| Crystal | System | Theory | Remark | Result |
|---|---|---|---|---|
| Gd-doped wurtzite GaN with Gd on 33.3% of cation sites | stress-free, one quasi-random Ga32Gd16N48 cell, single domain | DFT-LDA | not checked against measurements | piezoelectric constant e33 1.69 C/m²; piezoelectric constant e31 -0.70 C/m²; piezoelectric constant e15 -0.38 C/m²; piezoelectric constant e31,f of a clamped film -1.61 C/m² |
| wurtzite GaN with 16.7% Mg and 16.7% Si on the cation sublattice | stress-free, one quasi-random Ga32Mg8Si8N48 cell, single domain | HSE06 hybrid DFT | not checked against measurements | piezoelectric constant e33 0.88 C/m²; piezoelectric constant e31 -0.43 C/m²; piezoelectric constant e15 -0.29 C/m²; piezoelectric constant e31,f of a clamped film -0.67 C/m² |
| polar Pca2₁ ZrO2 containing Zn on 3.12% of cation sites together with compensating O-site vacancies on 1.56% of O sites | stress-free, one quasi-random Zr31ZnO63 cell, single domain, axis 1 the long one and 3 along the polarization as counted from fluorite | DFT-LDA | not checked against measurements | piezoelectric constant e33 -1.67 C/m²; piezoelectric constant e31 -1.14 C/m²; piezoelectric constant e32 -1.77 C/m²; piezoelectric constant e15 -0.14 C/m²; piezoelectric constant e24 0.74 C/m² |
| w-Al0.75Sc0.25N with 12.5% Ge and 4.17% compensating vacancies on the cation sublattice | stress-free, one quasi-random Al28Sc12Ge6N48 cell, single domain | r2SCAN meta-GGA | not checked against measurements | piezoelectric constant e33 2.15 C/m²; piezoelectric constant e31 -0.45 C/m²; piezoelectric constant e15 -0.25 C/m²; piezoelectric constant e31,f of a clamped film -1.39 C/m² |
| cation-codoped polar orthorhombic HfO2 containing La (6.25% of cation sites) and Ta (6.25% of cation sites) | stress-free, one quasi-random Hf28La2Ta2O64 cell, single domain, axis 1 the long one and 3 along the polarization as counted from fluorite | r²SCAN+rVV10 | not checked against measurements | piezoelectric constant e33 -1.59 C/m²; piezoelectric constant e31 -1.82 C/m²; piezoelectric constant e32 -1.46 C/m²; piezoelectric constant e15 -0.26 C/m²; piezoelectric constant e24 0.67 C/m² |
| wurtzite GaN with 8.33% Mg and 8.33% Ti on the cation sublattice | (0001) film at 0% biaxial strain, one quasi-random Ga40Mg4Ti4N48 cell, single domain | DFT (PBEsol) | not checked against measurements | piezoelectric constant e33 0.97 C/m²; piezoelectric constant e31 -0.43 C/m²; piezoelectric constant e15 -0.26 C/m²; piezoelectric constant e31,f of a clamped film -0.73 C/m² |
| polar orthorhombic (Pca21) HfO2 with La on 6.25% of the cation sites and F on 3.12% of the anion sites | stress-free, one quasi-random Hf30La2O62F2 cell, single domain, axis 1 the long one and 3 along the polarization as counted from fluorite | r²SCAN+rVV10 | not checked against measurements | piezoelectric constant e33 -1.44 C/m²; piezoelectric constant e31 -1.69 C/m²; piezoelectric constant e32 -1.30 C/m²; piezoelectric constant e15 -0.26 C/m²; piezoelectric constant e24 0.68 C/m² |
| orthorhombic ZrO2 (Pca21, No. 29) with 12.5% of its cations replaced by Y, one (001) cation plane being filled before the adjacent one is started, and 3.12% of its O sites left vacant to balance the charge | stress-free, Zr28Y4O62 cell, single domain, axis 1 the long one and 3 along the polarization as counted from fluorite | HSE06 hybrid DFT | not checked against measurements; the polar phase is strongly distorted; functionals disagree widely | piezoelectric constant e33 0.42 C/m² |